Task: estimate the DFT-PBEsol result for rhombohedral In$_{3}$FeIr$_{4}$O$_{14}$ (R$\bar{3}$m) (remark: doubtful: the cell and its end members may not have kept one structure).
Answer: energy of mixing from In2Ir2O7 and Fe2Ir2O7 in the Fd-3m structure -12.49 meV/atom